isolated Pd adatom on Pd(111) | DFT (PBEsol) | closest Pd separation at the energetically most favourable adsorption site: 2.55 Å | adatom z coordinate at its ground-state site, with the clean surface's topmost atom at z = 0: 1.92 Å | Bader charge at the most stable site: 0.05 e | adatom local spin magnetic moment, magnitude, by Hirshfeld analysis at the energetically most favourable site: 0.00 μ_B | hcp-site energy referenced to the fcc site: 0.086 eV